With vdW-DF-cx, we obtain for Pb2CdSeO6 in Fm-3m (remark: doubtful: the cell is unstable against strain in DFT) a stiffness matrix element C11 of 213.4 GPa, a stiffness matrix element C12 of 74.53 GPa and a stiffness matrix element C44 of -55.53 GPa.
Calculations on Ag2BiGaS4 in I-42m with MACE-MPA-0 (machine-learned potential) (remark: doubtful: the cell is unstable against strain in DFT) yield a stiffness matrix element C11 of 62.66 GPa, a stiffness matrix element C12 of 47.88 GPa, a stiffness matrix element C13 of 39.22 GPa, a stiffness matrix element C33 of 48.12 GPa and a stiffness matrix element C44 of 12.85 GPa.